Computed values

Sb2STe2 (R3m) by MACE-MPA-0+D3(BJ) (machine-learned potential) -> heat of formation -0.19 eV per atom